DFT results

* AgInGa4Te8 [C2], at 300 K: r²SCAN+rVV10 phononic part of the thermal conductivity 2.6 W/m·K, lattice thermal conductivity without isotope scattering 2.6 W/m·K, lattice thermal conductivity at a grain size of 100 nm 1.4 W/m·K, phononic thermal diffusivity 2.0 mm²/s, heat capacity at constant volume (Cv) 1.27 MJ/(m³ K), heat-capacity-weighted relative anharmonic linewidth (% of phonon frequency) 1.2
* Mg4Sb2O9 [P-3c1, no. 165], calculated at 300 K: r²SCAN phonon frequency at which cumulative κ_lat reaches 50% of the total 79 cm-1, phonon frequency at which cumulative κ_lat reaches 90% of the total 145 cm-1
* anti-Ruddlesden–Popper Ca4As2O [I4/mmm, no. 139]: r²SCAN + spin-orbit coupling Seebeck coefficient S (undoped, DOS scattering, 900 K) -756 uV/K
* MgRh6As4 [P-6m2, no. 187]: r²SCAN room-temperature resistivity 78.0 uOhm cm
* MgZn3S4 [P-43m], electrons: r²SCAN + spin-orbit coupling thermoelectric power at 900 K and a carrier density of 1e+18 cm⁻³ -444 uV/K, thermoelectric power at 900 K and a carrier density of 1e+19 cm⁻³ -251 uV/K, thermoelectric power at 900 K and a carrier density of 1e+20 cm⁻³ -95 uV/K
* 1T'-MoTe2, CB electrons: r²SCAN + spin-orbit coupling (remark: The undoped crystal's own electrons and holes change the coefficient by 10 μV/K or more up to 10²⁰ per cm³ at 300 K, up to 10²¹ at 600 K and up to 10²¹ at 900 K, and the second set's often at heavier doping and lower temperature too. Those values hang on the overlap, and on giving electrons and holes the same relaxation time. r2SCAN can close a real gap. HSE06 gives these bands no gap) thermoelectric power at 900 K and a carrier density of 1e+18 cm⁻³ -5 uV/K, thermoelectric power at 900 K and a carrier density of 1e+19 cm⁻³ -5 uV/K, thermoelectric power at 900 K and a carrier density of 1e+20 cm⁻³ -14 uV/K, thermoelectric power at 900 K and a carrier density of 1e+21 cm⁻³ -61 uV/K
* BaCrTeO6 [C2], at 600 K: r²SCAN force from third-order IFCs as % of that from second-order IFCs at classical thermal displacements 20, 4ph percentage of the scattering rate of heat-carrying modes 11, percentage of lattice thermal conductivity from wave-like tunnelling 25
* monoclinic CuNb2O6 [P2_1/c, no. 14]: r²SCAN pressure shift rate of the highest-frequency vibrational mode 2.9 cm-1/GPa, mode Grüneisen parameter of the highest-frequency phonon 0.38, modulus of volume elasticity 116 GPa
* SiPN3 [P2_1, no. 4], calculated at 600 K: r²SCAN phonon thermal conductivity along the a axis 43 W/m·K, κ_lat (b axis) 46 W/m·K, c-axis lattice thermal conductivity 43 W/m·K
* CdCN3H6I3 [Cc, no. 9], CB electrons: r²SCAN + spin-orbit coupling largest ratio of power factor to scattering time at 300 K with a thermopower of at least 100 μV/K in magnitude 2.8 ×10¹⁰ W/(m K² s), largest ratio of power factor to scattering time at 600 K with a thermopower of at least 100 μV/K in magnitude 10 ×10¹⁰ W/(m K² s)
* BaS2O7 [P-1, no. 2]: r²SCAN vibrational frequency with the highest IR intensity 1286 cm-1, intensity of the strongest IR band 1067 km/mol, total integrated IR intensity 5223 km/mol, ωLO,max 1348 cm-1
* CsSmZnTe3 [Cmcm, no. 63]: r²SCAN+rVV10 root-mean-square displacement of Cs along one axis at 0 K 0.051 Å, root-mean-square displacement of Sm along one axis at 0 K 0.040 Å, root-mean-square displacement of Zn along one axis at 0 K 0.052 Å, root-mean-square displacement of Te along one axis at 0 K 0.041 Å